r2SCAN ΔSCF on r2SCAN+rVV10 geometries predicts that an O atom (in ClMoO2; bonded to Mo, and to 3 W of the surface) of reacted MoO2Cl2 (split into ClMoO2 (on W) and Cl (on W)) on W(110), with half a layer of O in threefold hollows (2×1) (coverage 0.88 per nm²) (remark: not checked against measurements; other products may be lower) has a core-level O 1s binding-energy shift (relative to O bonded to Mo in gaseous MoO2Cl2, after adding the adsorbate-free surface's work function) of -2.59 eV, an initial-state part of the O 1s shift (relative to O bonded to Mo in gaseous MoO2Cl2, after adding the adsorbate-free surface's work function) of 0.18 eV and a final-state (screening) part of the O 1s shift (relative to O bonded to Mo in gaseous MoO2Cl2, after adding the adsorbate-free surface's work function) of -2.77 eV.

r2SCAN ΔSCF gives an O atom (neighbours Ga at 1.80 Å (which has 4 O), Ga at 1.82 Å (3 O); 2.64 Å from the defect) at an O vacancy (charge 0; the missing O was bonded to 1 In and 2 Ga; nearest metals Ga at 1.3 Å, Ga at 1.8 Å, In at 2.4 Å, Ga at 3.3 Å and Ga at 3.6 Å) in amorphous In-Ga oxide (In:Ga = 1:5) (remark: not checked against measurements; a learned potential made the glass) a core-level O 1s binding-energy shift (relative to its element's mean in the defect-free film) of -1.21 eV.